Calculated properties

The (010) face of In1 N4 Sc3 (Pmmn, #59) (11.3-Å-thick slab) was studied in PBEsol, where its calculated direct band gap equals 0.834 eV.
Within LDA, In1 N3 Sc2 (C2/c, #15) is found to have a calculated direct band gap of 1.442 eV.